DFT results

1. tetragonal Ti3W2 (space group #136): r2SCAN+rVV10 magnetic moment 0.00 μB/atom
2. tetragonal HfGe2O6 (space group #136): r2SCAN shear modulus 128 GPa, Young's modulus 326 GPa
3. hexagonal ScInO3 (space group #185): r2SCAN Debye mean of the sound speeds 3.52 km/s, highest sound speed in any direction 7.45 km/s, lowest sound speed in any direction 2.56 km/s, acoustic impedance of a polycrystal 36.6 MRayl, least lattice thermal conductivity at 300 K by Cahill's model 1.11 W/(m K)
4. SrGa4O7 (space group C2/c), temperature: 300: Boltzmann equation in PBEsol mean lattice thermal conductivity at 300 K by the Boltzmann equation in PBEsol 3.82 W/(m K), lattice thermal conductivity in its worst direction at 300 K by the Boltzmann equation in PBEsol 3.05 W/(m K), ratio of the best direction's lattice thermal conductivity to the worst's at 300 K by the Boltzmann equation in PBEsol 1.63, mean width of the phonons, as a share of their frequency, at 300 K by the Boltzmann equation in PBEsol 2.04 %, share of the lattice thermal conductivity that is tunnelling between modes at 300 K by the Boltzmann equation in PBEsol 11.89 %
5. monoclinic GaAlTe3 (space group #9): Boltzmann equation in r2SCAN share of the lattice thermal conductivity that is tunnelling between modes at 300 K by the Boltzmann equation in r2SCAN 1.15 %, ratio of the best direction's lattice thermal conductivity to the worst's at 300 K by the Boltzmann equation in r2SCAN 1.51, lattice thermal conductivity in its worst direction at 300 K by the Boltzmann equation in r2SCAN 3.28 W/(m K), mean width of the phonons, as a share of their frequency, at 300 K by the Boltzmann equation in r2SCAN 0.92 %, mean lattice thermal conductivity in r2SCAN at 300 K 4.1 W/(m K)
6. orthorhombic Mg2CdSeS2 (space group #36): G0W0@r2SCAN (with r2SCAN's spin-orbit coupling added) calculated least direct gap by G0W0 with spin-orbit coupling 4.07 eV, calculated excess of the least direct gap over the band gap by G0W0 with spin-orbit coupling 0.00 eV
7. hexagonal Ca2AuZn2P3 (space group #194): r2SCAN density 5.22 g/cm³, energy above competing phases 23 meV/atom, cohesive energy 3.47 eV/atom, states at Fermi level 0.06 per eV per atom
8. monoclinic YInS3 (space group #11): r2SCAN shear modulus 16 GPa, Young's modulus 42 GPa
9. (201)-oriented orthorhombic Ca3VN3 surface (space group #63): r2SCAN surface energy 1.22 J/m2
10. BiAlTeO6 (space group P-31c): r2SCAN density 6.81 g/cm³, energy above competing phases -12 meV/atom, cohesive energy 4.63 eV/atom
11. monoclinic Sn3GeO5 (space group #4): r2SCANh calculated least direct gap 2.72 eV, calculated band gap with spin-orbit coupling 2.38 eV, density 5.72 g/cm³, energy above competing phases 103 meV/atom
12. orthorhombic Ca4GaSi3 (space group #25): r2SCAN+rVV10 magnetic moment 0.00 μB/atom
13. orthorhombic YVO3 (space group #62): HSEsol static dielectric constant 16.8
14. tetragonal SrPd2Zn2 (space group #139): r2SCAN, from the Fermi surface mean plasma frequency 4.30 eV
15. rhombohedral Zn3BeS4 (space group #160): r2SCANh magnetic moment 0.00 μB/atom
16. orthorhombic BeAl2SiN4 (space group #31): G0W0 with the Bethe-Salpeter equation (from r2SCAN) calculated optical gap by G0W0 and the Bethe-Salpeter equation 6.84 eV, energy of the lowest direct exciton by G0W0 and the Bethe-Salpeter equation 6.86 eV, calculated binding energy of the exciton that the optical gap counts 0.40 eV
17. tetragonal Zn2PbSiAs4 (space group #82): r2SCAN volume 23.9 Å³/atom
18. cubic SrCaAl4 (space group #216): r2SCAN shear modulus 41 GPa, Young's modulus 99 GPa
19. Hf3ZrBN3 (space group Pm-3m): r2SCAN formation energy -1.68 eV/atom
20. (112)-oriented tetragonal Co5B2P surface (space group #140): r2SCAN surface energy 1.95 J/m2
21. (10-1)-oriented monoclinic Bi2ScS4Br surface (space group #12): r2SCAN+rVV10 surface energy 0.26 J/m2
22. cubic CaCu3O4 (space group #223), double counting: following, kelvin: 600: r2SCAN+DMFT at 600 K, paramagnetic paramagnet's largest lasting local moment along one axis by DMFT 0.80 μB, largest instantaneous local moment along one axis by DMFT 0.92 μB
23. BaGe2 (space group Pnma): Boltzmann equation in r2SCAN+rVV10 share of the lattice thermal conductivity that is tunnelling between modes at 300 K by the Boltzmann equation in r2SCAN 9.27 %, ratio of the best direction's lattice thermal conductivity to the worst's at 300 K by the Boltzmann equation in r2SCAN 1.28, lattice thermal conductivity in its worst direction at 300 K by the Boltzmann equation in r2SCAN 1.03 W/(m K), mean width of the phonons, as a share of their frequency, at 300 K by the Boltzmann equation in r2SCAN 1.86 %, mean lattice thermal conductivity at 300 K by the Boltzmann equation in r2SCAN 1.17 W/(m K)
24. rhombohedral PbZrO3 (space group #148): HSE06+D3 calculated least direct gap 4.62 eV, density 7.15 g/cm³, energy above competing phases 91 meV/atom [lab value: PbZrO3 (Pbam): density = 8.3 g/cm³]
25. chalcostibite CuSbS2 (space group Pnma): strained cells' stresses (r2SCAN+rVV10) longitudinal modulus, as AMSET was given it 97 GPa
26. (211)-oriented tetragonal ZrIn surface (space group #123): r2SCAN work function 3.84 eV
27. triclinic AuCrO4 (space group #2): r2SCAN+U shear modulus 59 GPa, Young's modulus 152 GPa
28. cubic Be4WO7 (space group #216): r2SCAN formation energy -2.72 eV/atom
29. LaIr2Zn2 (space group I4/mmm): r2SCAN density 11.46 g/cm³, energy above competing phases 78 meV/atom, cohesive energy 4.74 eV/atom, states at Fermi level 0.52 per eV per atom
30. MgHgTe2 (space group I-42d), start: HSE06: GW (G0W0@HSE06) calculated band gap 1.96 eV
31. tetragonal Ta3Cu2 (space group #139): r2SCAN magnetic moment 0.00 μB/atom
32. monoclinic Sc5AsTe5 (space group #12): r2SCAN+rVV10 density 5.44 g/cm³, energy above competing phases 44 meV/atom, cohesive energy 4.78 eV/atom, states at Fermi level 0.43 per eV per atom